Simulation summary

ZrSn₂S₆, neutral V_Sn in a sheet, 27-atom simulation cell by DFT (PBEsol) (remark: doubtful) => E_vac − E_VBM 6.14 eV
CuInO2 in R3m, (11-20) surface, 5.2 Å film by DFT (PBE) (remark: doubtful: the gap is so narrow that the bands may be crossed or inverted) => computed energy band gap 0.03 eV
TaNb₃PN₃ in Pm, No. 6, neutral P_N (site 1 of 3), 32 atoms per supercell, pure elements as reference by PET-OMat-S (machine-learned potential) => energy of formation 1.23 eV
Li₂Ga in Cmcm, No. 63, Zn_Ga, 1 in every 12 substituted by DFT (PBEsol) => lattice parameter along the a axis 4.505 Å, unit cell dimension b 9.425 Å, c lattice constant 4.327 Å, average nearest-neighbor distance at the 14-coordinate dopant site 2.892 Å, ΔV_atom/V_atom -0.012 %
SbVC₂ in R3m, No. 160, isolated sheet, 1 ML by DFT (PBE) (remark: doubtful) => electron affinity χ 5.24 eV
ZrTiN₂ in R3̄m, No. 166, (101̄0) surface, 5.3 Å thick film by DFT-LDA => density of electronic states g(E) within roughly 0.2 eV on either side of the Fermi level 0.595 states/eV per atom
YInP2 in R-3m, (11-20) surface, 6.0 Å film by DFT (PBE) => mean nearest-neighbour (NN) spacing 2.754 Å, z_max − z_min of the slab's atomic positions 4.070 Å, minimum interatomic distance 2.705 Å
PbGeCSi in R3m, No. 160 by DFT (PBEsol) => density of electronic states g(E) within roughly 0.4 eV on either side of the Fermi level 0.096 states/eV per atom
NiAs-type VP, (101̄0) surface, 5.3 Å thick film by DFT (PBE) => density of electronic states g(E) within roughly 0.2 eV on either side of the Fermi level 0.971 states/eV per atom
NbRuAl₂ in I4̄m2, No. 119, (100) surface, 3.9 Å thick film by DFT (PBEsol) => mean nearest-neighbour (NN) spacing 2.558 Å, z_max − z_min of the slab's atomic positions 2.840 Å, minimum interatomic distance 2.546 Å
B1 KF by HSE06 hybrid DFT => computed energy band gap 8.31 eV [observed: band gap 11.0 eV (rock-salt, approximate)]
Pt₂GeSi in Pmc2₁, No. 26, (010) surface, 6.1 Å thick film by DFT-LDA => computed energy band gap 0.00 eV